single Zr atom on free-standing graphene with a divacancy, 4 rim atoms replaced by N and O in turn / RPBE on r²SCAN+rVV10 geometries (remark: the same calculation in r2SCAN+rVV10 missed its lab check) / binding energy (at its deepest site, against the free atom, positive if bound): 6.70 eV / energy relative to the free atom (at the transition state for passing through): -3.52 eV / energy relative to an adatom on the pristine sheet (at its deepest site): -5.31 eV / energy relative to an adatom on the pristine sheet (at the transition state for passing through): -2.13 eV
gas-phase reaction GaEtCl2 → GaCl2 + Et / ωB97M(2)//PBE0-D3(BJ) (remark: not checked against measurements) / bond dissociation enthalpy at 298 K: 303.9 kJ/mol
SiO₂/Si(001) stack compressed biaxially by 1.5%, O atom (bonded to 2 Si at 1.61 Å with an angle of 142°; 5.8 Å into the amorphous SiO2 from the interface) in a stack / HSE06 ΔSCF (remark: atoms' shifts narrowly missed their lab check; one small model of the interface) / core-level O 1s binding-energy shift (relative to the mean line inside the amorphous SiO2): -0.05 eV
hafnium silicate (HfSiO₄) (I4₁/amd, tetragonal), Bi at the Hf position (BiHf), charge-state-specific ground-state geometry / r2SCAN (remark: not checked against measurements) / relaxation volume (charge 0): 8.7 Å³
2H-aluminum nitride, As at the N position (AsN), neutral defects, 1 × 10²⁰ cm⁻³, directionally averaged / HSE06 (partly with r²SCAN force constants) + T-matrix and Boltzmann transport (remark: the same calculation in r2SCAN missed its lab check) / lattice thermal conductivity at 300 K (free paths limited by boundaries to 20 nm): 27.5 W/(m K) / lattice thermal conductivity at 300 K (free paths limited by boundaries to 100 nm): 54.4 W/(m K) / lattice thermal conductivity at 300 K (free paths limited by boundaries to 1000 nm): 84.3 W/(m K)
bare amorphous InGaZnO₄ substrate, Cl atom (in Cl5Si2; bonded to Si, and to Zn of the surface) of reacted Si2Cl6 (split into Cl5Si2 (on O and Zn) and Cl (on Ga)), coverage = 0.86/nm2 / r²SCAN ΔSCF on r²SCAN+rVV10 geometries (remark: not checked against measurements; one small patch, and a learned potential made the glass; other products may be lower) / core-level Cl 2p3/2 binding-energy shift (relative to Cl bonded to Si in gaseous Si2Cl6): -0.08 eV / initial-state part of the Cl 2p3/2 shift (relative to Cl bonded to Si in gaseous Si2Cl6): 1.24 eV / final-state (screening) part of the Cl 2p3/2 shift (relative to Cl bonded to Si in gaseous Si2Cl6): -1.32 eV
monoclinic HfO₂(-111) hydroxylated to 2.3 bridged and 2.3 terminal OH groups/nm², Zn atom (bonded to 2 C, and to 2 O of the surface) of intact adsorbed ZnEt2, coverage = 0.76/nm2 / PBEsol ΔSCF on r²SCAN+rVV10 geometries (remark: not checked against measurements) / core-level Zn 2p3/2 binding-energy shift (relative to Zn bonded to 2 C in gaseous ZnEt2): -2.26 eV
gas-phase reaction Mn(iPrCp)2 → Mn(iPrCp) + iPrCp / ωB97M(2)//PBE0-D3(BJ) (remark: not checked against measurements; the functionals disagree widely; far from the other functionals; a ground state's spin is unsure) / bond dissociation enthalpy at 298 K: 406.1 kJ/mol
4H-SiC (P63mc), Fe on Si's site, 4H polytype, charge +2, spin 1, on the hexagonal site of Si, about C3v symmetry, nucleus: C with 4 Si at 1.88 to 1.90 Å, 4.74 Å from the atom with the most spin, mean of 6 alike / HSE06 (remark: may be spin-contaminated) / principal ¹³C hyperfine value (smallest in size): 0.85 MHz / principal ¹³C hyperfine value (middle in size): 1.03 MHz / principal ¹³C hyperfine value (largest in size): -1.96 MHz / core-polarization part of the isotropic ¹³C hyperfine coupling: 1.59 MHz
amorphous In2O3, O atom (bonded to 4 In; 3.14 Å from the defect) at an O vacancy (charge 0; the missing O was bonded to 4 In; nearest metals In at 2.0 Å, In at 2.0 Å, In at 2.4 Å, In at 2.7 Å and In at 4.0 Å) / r2SCAN (remark: such values missed their lab check; a learned potential made the glass; it may ionize in a larger cell) / quadrupole coupling C_Q of ¹⁷O: 0.91 MHz / field-gradient asymmetry η: 0.82
SiHF₃(ads) on NiSi₂(111) with Si termination / rev-vdW-DF2 (remark: this method missed its lab check) / adsorption energy (negative if bound): -0.20 eV / formation energy (against HF(g), SiH4(g) and H2(g)): -4.11 eV
aqueous conversion of [Zr(H3SiO4)2(OH)2(H2O)3] (pentagonal bipyramidal, singlet, ligand bound by 2 O, protonated at O ×6) to [Zr(H3SiO4)2(OH)2(H2O)] (trigonal bipyramidal, singlet, ligand bound by 2 O, protonated at O ×6), balanced by liquid water; ligand, in any protonation state: silicate / PBE0-D3(BJ)/SMD//B3LYP-D4 with no outer waters (remark: not checked against measurements) / standard Gibbs energy change at 25 °C: -15.3 kJ/mol
S at the Mo(110)/TiN(111) coincidence interface with Ti-terminated TiN, site of lowest segregation energy, one solute atom per 0.98 nm², near-coincidence match of 14:13 surface cells, in-plane rotation 0.8°, misfit accommodated by straining TiN 0.2% and -2.7% / r2SCAN (remark: an idealized interface, with no sites tried inside the TiN) / shortest S-Mo distance from the solute: 2.22 Å / shortest S-Ti distance from the solute: 2.26 Å / shortest S-N distance from the solute: 2.91 Å / Bader charge of the S solute: -1.51 e / Hirshfeld magnetic moment of the S solute: 0.00 μB / Voronoi volume of the S solute: 11.7 Å³
reaction Ir(EtCp)(cod)* → Ir(cyclo[C(CHCH3)CHCHCHCH])(cod)* + H* on Si-terminated IrSi(011) (axes b < a < c), cod: 1,5-cyclooctadiene / RPBE//rev-vdW-DF2 (remark: the barrier may be too low, as DFT didn't follow the whole path; the barrier may be far too high, as the path may not begin at the reactant's lowest pose) / energy of the transition state relative to the gas-phase reactant: 1.02 eV
silicon-I, Sn-N pair (Sn_Si–Nᵢ), charge -1, atom: N with 3 Si at 1.74 to 1.76 Å, part of the defect / r²SCAN ΔSCF (remark: such values missed their lab check; one k-point can split like atoms by about 0.3 eV) / core-level N 1s binding-energy shift (relative to N on Si's site at charge -1): -0.36 eV / initial-state part of the N 1s shift (relative to N on Si's site at charge -1): -0.68 eV / final-state (screening) part of the N 1s shift (relative to N on Si's site at charge -1): 0.32 eV
ZnO (wurtzite), Mg content 50% of cation sites, relaxed lattice parameters and positions (zero stress), one Zn₂₄Mg₂₄O₄₈ SQS, no configurational averaging / r2SCAN (remark: not checked against measurements) / lattice constant a: 3.254 Å / lattice constant c: 5.151 Å
ordered Hf₀.₅Zr₀.₅O₂ (Pc, monoclinic), W-O pair (W_Hf–Oᵢ), ordered alloy, ground-state structure in each charge state / r2SCAN (remark: not checked against measurements) / relaxation volume (charge +2, Fermi level at the valence band top): 2.3 Å³ / relaxation volume (charge +2, Fermi level at the conduction band bottom): 6.5 Å³ / slope of the formation energy with tensile biaxial strain in the (001) plane (charge +2, Fermi level at the valence band top): 30 meV/% / slope of the formation energy with tensile strain under uniaxial stress along [100] (charge +2, Fermi level at the valence band top): -56 meV/%
a single Cu adatom on Co(0001) with a quarter monolayer of N / RPBE (remark: the added element's arrangement is assumed) / distance to the nearest Co atom (at its lowest site): 2.44 Å / height above the clean surface's outermost atom (at its lowest site): 1.03 Å / Bader charge (at its lowest site): 0.19 e / magnitude of its Hirshfeld spin moment (at its lowest site): 0.04 μB
amorphous In-Ga-Zn oxide (In:Ga:Zn = 2:3:1), O atom (bonded to 2 Ga and 2 Zn at 1.88 to 2.12 Å), defect-free, quenched sample 1 / r²SCAN with semicore states (remark: such values missed their lab check; a learned potential made the glass) / quadrupole coupling C_Q of ¹⁷O: -3.06 MHz
reaction PtOCl(g) + e⁻ → PtO⁺(g) + Cl(g) + 2e⁻ / PBE0-D3(BJ)//ωB97X-D3(BJ) (remark: not checked against measurements; a ground state's spin is unsure) / thermochemical threshold energy at 0 K: 13.17 eV
elementary step cyclo[C(CCH₂)CHCH(O)CHCH]* + O* -> cyclo[C(CCH)CHCH(O)CHCH]* + OH* on the Ru(10-11) surface / r²SCAN+rVV10//rev-vdW-DF2 (remark: not checked against measurements) / reaction energy (each species adsorbed separately): 0.14 eV
methyl-functionalized amorphous SiO₂ (model of SiOCH) with 2.8 Si-CH₃/nm² and 1.4 OH/nm², reaction MeSO3H → O3SMe* + H* (by O-H scission, opening one of the surface's Si-O bonds; MeSO3H = methanesulfonic acid), 1.45 nm² supercell, gas pressure 10 Pa / transition-state theory on ωB97M-V//r²SCAN+rVV10 (remark: r2SCAN+rVV10 missed its lab check on sticking probabilities; one patch of a glass that a learned potential made; the slab may have a lower form; with estimated vibrations) / log10 of the rate constant of the reaction from the adsorbed state in s⁻¹ (250 °C): -2.0
gaseous AuMe(C2H4), name: (ethylene)(methyl)gold / B2GP-PLYP-D3(BJ)//ωB97X-D3(BJ) (remark: not checked against measurements) / vertical ionization energy: 8.84 eV / adiabatic ionization energy: 8.61 eV / adiabatic electron affinity: 0.08 eV / anion vertical detachment energy: 1.24 eV
Ga dangling bond with two As and one O back-bond near the Al₂O₃/Ga-terminated GaAs(001) interface, 0.7 Å into the GaAs from interface 1, the upper cation-terminated (001) face of GaAs against Al2O3, Fermi level at the VBM of GaAs, against H2 molecules / HSE06 (remark: one site in one model; not checked against measurements) / formation energy from the H-passivated site (charge +1): -0.28 eV / formation energy from the H-passivated site (charge 0): 0.87 eV / formation energy from the H-passivated site (charge -1): 1.98 eV